| Crystal | Symmetry | Case | Theory | Remark | Result |
|---|---|---|---|---|---|
| diamond cubic Si | - | Cr_i–Au_Si complex, charge state -1, S = 2, approximately Cs symmetry | HSE06 hybrid DFT | sensitive to the k-mesh | net spin on all the Au atoms -0.10 electrons; net spin on all the Cr atoms 3.79 electrons; net spin on all the Si atoms 0.31 electrons |
| otherwise adsorbate-free Ge(001)-2×1 at −1.5% in-plane strain | - | reaction SiH2Cl* → SiHCl* + H* (decomposition of an adsorbed fragment; the group's H moves to a surface Ge atom that is three or more bonds from its site, and its Si atom bonds to a surface Ge atom that is two bonds from its site) at the two atoms of one dimer (Ge-SiH2Cl and Ge-Cl), 2.48 nm² supercell | RPBE//r2SCAN+rVV10 | not checked against measurements; the reference surface relaxed to a lower form; the surface rearranged as it relaxed | reaction energy (to the product, at the best site found) -0.10 eV |
| alpha-Al2O3 | R-3c | C on O's site next to Y on Al's site, charge +1, spin 1/2, about C1 symmetry, nucleus: Al with 5 O at 1.84 to 1.99 Å and 1 C at 1.98 Å, 1.98 Å from the atom with the most spin | HSE06 hybrid DFT | a lower, rearranged state exists | quadrupole coupling eQVzz/h of ²⁷Al -10.5 MHz; field-gradient asymmetry η 0.53; net spin on the atom (in its Voronoi cell) 0.000 electrons; net s spin on the atom (in its PAW sphere) -0.004 electrons; net p spin on the atom (in its PAW sphere) -0.004 electrons; net d spin on the atom (in its PAW sphere) 0.002 electrons |
| WSe2 (2H polytype, P63/mmc) containing 6.7×10²⁰ V atoms per cm³ on 4.17% of its W lattice sites | - | bulk layered material, ordered neutral dopants, lattice constants fixed at pristine r2SCAN+rVV10 values, SOC neglected | r2SCAN on r2SCAN+rVV10 geometries | not checked against measurements | number of free holes per dopant 1 |
| gaseous AsMe2(OSiMe3) | - | name: dimethyl(trimethylsiloxy)arsine | r2SCAN-D4//ωB97X-D3(BJ) | not checked against measurements | vertical ionization energy 8.32 eV; adiabatic ionization energy 7.80 eV |
| Ru in place of one Si atom 0.7 Å below the Si/Ti-terminated TiSi(210) surface | - | axes b < c < a | rev-vdW-DF2 | this method missed its lab check on pure metals | substitution energy (Ru taken from solid Ru, Si returned to solid Si) 1.29 eV; segregation energy (from the like site 5.0 Å deep, negative if this site is favored) -0.23 eV |
| scission of chemisorbed Co(CO) into adsorbed Co and adsorbed CO on Si-terminated CoSi2(111) | - | - | rev-vdW-DF2 | this method missed its lab check; the barrier may be too low, as DFT didn't follow the whole path | activation barrier from the adsorbed reactant 1.57 eV |
| Cu(110) with adsorbed O3 and no other surface species or termination layer | - | coverage 0.93 per nm², reacted: split into 3 × O (on Cu), 2 O-O bonds opened | rev-vdW-DF2 | the same calculation in r2SCAN+rVV10 missed its lab check; other products may be lower | reactive adsorption energy from the gas (negative if exothermic) -6.74 eV |
| amorphous oxide of In and Zn in the atomic ratio 2:1 | - | O atom (bonded to 3 In and 1 Zn; 3.15 Å from the defect) at an O vacancy (charge 0; the missing O was bonded to 3 In and 1 Zn; nearest metals In at 1.6 Å, In at 2.1 Å, In at 2.4 Å, Zn at 2.7 Å and In at 3.7 Å) | HSE06 on r2SCAN geometries | such values missed their lab check; a learned potential made the glass; it may ionize in a larger cell; the sign means little, as η is near 1 | quadrupole coupling C_Q of ¹⁷O -2.57 MHz |
| NbC | Fm-3m | Rh migration by the interstitial mechanism | optB86b-vdW on r2SCAN geometries | not checked against measurements | migration barrier (in all three dimensions) 1.83 eV; solution energy at the highest saddle (against bulk Rh) 8.78 eV |
| ligand-loss step Al(dmap)(CH3)* → Al(CH3)* + dmap* on the Al-terminated (10-11) facet of Ni2Al3 | - | dmap: 1-dimethylamino-2-propoxide | r2SCAN+rVV10//rev-vdW-DF2 | this method puts whole depositions too far uphill | reaction energy (each species adsorbed separately) -0.22 eV |
| *SiCl3N(CH3)2 → *SiCl2N(CH3)2 + *Cl on Mo5Si3(110) (Si-terminated) | - | - | r2SCAN+rVV10//rev-vdW-DF2 | not checked against measurements | reaction energy (each species adsorbed separately) -1.61 eV |
| MoF6 on aminated monoclinic-phase HfO2(001), 3.8 μ₂-NH2 and 3.8 μ₂-OH per nm² | - | coverage 0.95 × 10¹⁴ cm⁻², molecular state | RPA@PBEsol//r2SCAN+rVV10 | not checked against measurements; the surface is metastable, as it has a lower form; at best metastable, as a reacted form is lower in r2SCAN+rVV10 | adsorption energy (negative if bound) -1.13 eV |
| ordered In0.5Al0.5P | P-4m2 | Na_In, dopant-favourable growth limit, (Δμ_Na, Δμ_In) = (-0.73, -0.47) eV with respect to the elements | r2SCAN with HSE06 band edges | not converged with the cell's size; not checked against measurements | formation energy with Fermi level at valence band top (charge +1) 2.60 eV |
| gas-phase formation of CuH and SiI(CH3)3 from CuI and SiH(CH3)3 via ligand exchange | - | - | collision-limit rate theory on PBE0-D3(BJ)//ωB97X-D3(BJ) | not checked against measurements; no saddle was found, and the real rate may be far lower | log10 of an upper bound on the rate constant in cm³ molecule⁻¹ s⁻¹ (100 °C, high-pressure limit) -18.5; log10 of an upper bound on the rate constant in cm³ molecule⁻¹ s⁻¹ (200 °C, high-pressure limit) -16.7; log10 of an upper bound on the rate constant in cm³ molecule⁻¹ s⁻¹ (300 °C, high-pressure limit) -15.4; log10 of an upper bound on the rate constant in cm³ molecule⁻¹ s⁻¹ (400 °C, high-pressure limit) -14.6 |
| CO2* → CO* + O* over Ir(111) with a CO precoverage of 7.8 per nm² | - | supercell area of 1.03 nm² | harmonic transition-state theory on r2SCAN+rVV10//rev-vdW-DF2 | the same calculation in rev-vdW-DF2 missed its lab check on clean surfaces' barriers; the layer rearranges into a higher form than its reference, and a lower one may exist | log10 of the forward rate constant in s⁻¹ (200 °C) 2.6; log10 of the forward rate constant in s⁻¹ (300 °C) 4.1; log10 of the forward rate constant in s⁻¹ (400 °C) 5.1; log10 of the backward rate constant in s⁻¹ (300 °C, per site at unit coverages) 3.3; log10 of the reaction probability per collision from the gas (300 °C, if the layer doesn't block it) -8.5 |
| luzonite Ga3AlAs4 | P-43m | Ba on Ga's site, an ordered alloy | r2SCAN with HSE06 band edges | such peaks were too low in GaN; this method missed its lab check on levels | emission peak if radiative (electron capture at charge 0) 0.67 eV |
| amorphous InGaZnO4 of low density (5.53 g/cm³) | - | O atom (of a hydroxyl; neighbours Zn at 2.05 Å (which has 4 O), In at 2.12 Å (5 O); H at 0.967 Å; 0.97 Å from the defect) at interstitial H (charge +1; as a hydroxyl; nearest metals In at 2.5 Å, Zn at 2.6 Å, Zn at 2.8 Å, Ga at 2.9 Å and Zn at 3.2 Å), 1 eV broadening, energy scale calibrated to ZnO's measured peak | r2SCAN with a full core hole | such values missed their lab check; a learned potential made the glass | onset of the O K-edge absorption (where the cross-section reaches 0.25 Mb) 532.82 eV; centroid of the O K-edge absorption (over 528 to 548 eV) 539.10 eV; peak energy of the O K-edge absorption (1st of 4 peaks) 535.1 eV; peak energy of the O K-edge absorption (2nd of 4 peaks) 537.7 eV; peak energy of the O K-edge absorption (3rd of 4 peaks) 540.5 eV; peak energy of the O K-edge absorption (4th of 4 peaks) 546.7 eV |
| clean (10-10) facet of AlN | - | ordered monolayer of the alcohol C10H5F17O (R-OH → RO* + H*, R = 1H,1H,2H,2H-perfluorodecyl, H* on a surface anion), coverage 3.24 molecules nm⁻², 1 per surface cell | optB88-vdW on rev-vdW-DF2 geometries | this kind of calculation missed its lab check; such changes were mostly too negative | change in work function on coating (the step in the vacuum level, with no band bending) 1.71 eV |
| HCO adsorbed at Ru(0001) with 1.9 nm⁻² of pre-adsorbed chd | - | 1.59 nm² cell, chd: 1,3-cyclohexadiene | rev-vdW-DF2 | an adsorbed state may be short-lived | shortest bond from adsorbate C to surface Ru 1.98 Å; shortest bond from adsorbate O to surface Ru 2.15 Å; C-H bond length within the adsorbate 1.12 Å; C-O bond length within the adsorbate 1.28 Å |
| amorphous SiO2/amorphous InGaZnO4 heterostructure | - | O atom (bonded to 1 H at 0.96 Å, 1 Zn at 2.11 Å and 2 In at 2.16 to 2.25 Å; bonded to the added H; 2.1 Å into the amorphous InGaZnO4 from the interface) at a Ga vacancy with added 3 H (charge 0; 3.0 Å into the amorphous InGaZnO4 from the interface) in a stack | r2SCAN ΔSCF on HSE06 geometries | atoms' shifts narrowly missed their lab check; one small model of the interface; includes a wider rearrangement of the stack; an unsure alignment; atoms move off their sites | core-level O 1s binding-energy shift (relative to the same atom without the defect) 1.83 eV |
| gaseous Mn(SiH3)(CO)5 | - | name: pentacarbonyl(silyl)manganese | ωB97X-D3(BJ) | - | zero-point energy 1.898 eV |
| zinc-blende SiGe | F-43m | Fe on Si's site, an ordered alloy, in its lowest form at each charge | HSE06 hybrid DFT | not checked against measurements | transition level above valence band (-1/-2) 0.88 eV; pressure coefficient of the transition level's height above the valence band (-1/-2) 9 meV/GPa; pressure coefficient of the transition level's depth below the conduction band (-1/-2) -26 meV/GPa |
| zircon-type HfSiO4 | - | Ni_Hf, total magnetic moment 2 μB for q = -2 and 1 μB for q = -3 | DD-r2SCAN | such values missed their lab check | relaxation energy (charge -2, from the geometry of charge -3) 1.07 eV; Huang Rhys factor (charge -2, from the geometry of charge -3) 24; effective phonon energy (charge -2, along the -2/-3 configuration coordinate) 37 meV; relaxation energy (charge -3, from the geometry of charge -2) 1.18 eV; Huang Rhys factor (charge -3, from the geometry of charge -2) 35; effective phonon energy (charge -3, along the -2/-3 configuration coordinate) 28 meV |